Simulation summary

With MACE-MPA-0 (machine-learned potential), we obtain for wollastonite (CaSiO3) (P-1) a formation enthalpy of -3.19 eV/atom. Experiment gives CaSiO3 (P-1) a formation enthalpy of -378.6 kcal/mol (β (wollastonite), 298 K). Calculations on CsKAgBiBr6 (F-43m) with WC (remark: doubtful: it includes the strain energy of another functional's geometry) yield a formation enthalpy of -1.19 eV/atom. Calculations on ZrSnS4 (C2/m) with PBE+D2 (remark: doubtful: it includes the strain energy of another functional's geometry) yield a formation enthalpy of -0.95 eV/atom. With RPBE, we obtain for Ta2Se (P4/nmm) (remark: doubtful: it includes the strain energy of another functional's geometry) a formation enthalpy of -0.33 eV/atom.